DFT results

formula & space group & method & volumetric mass density [g/cm³] & formation energy with respect to competing phases [meV per atom] \\
\hline
As1 S16 Se16 Si15 & P1, no. 1 & vdW-DF3-opt2 & 3.20 & 41 \\